Calculations on SbH [Aem2] with HSE06+D3(BJ) yield a V/N of 18.4 A^3/atom.